Calculated properties

* SrCaSn2Te4 (space group P2/m): r²SCAN + spin-orbit coupling largest principal value of the undoped σ/τ tensor at 600 K 3.7e-05 ×10¹⁸ per Ω m s, largest principal value of the undoped σ/τ tensor at 900 K 0.0034 ×10¹⁸ per Ω m s, undoped electrical conductivity over relaxation time along the second principal axis at 600 K 3.4e-05 ×10¹⁸ per Ω m s, undoped electrical conductivity over relaxation time along the second principal axis at 900 K 0.0031 ×10¹⁸ per Ω m s, relaxation-time-normalized conductivity at 600 K (undoped, third-highest principal value) 1.3e-05 ×10¹⁸ per Ω m s, relaxation-time-normalized conductivity at 900 K (undoped, third-highest principal value) 0.0013 ×10¹⁸ per Ω m s
* Te$_2$Se (space group R3m, No. 160): HSE06 + spin-orbit coupling intrinsic electrical conductivity divided by the relaxation time at 300 K 0.00071 ×10¹⁸ per Ω m s, intrinsic electrical conductivity divided by the relaxation time at 600 K 0.13 ×10¹⁸ per Ω m s, intrinsic electrical conductivity divided by the relaxation time at 900 K 0.99 ×10¹⁸ per Ω m s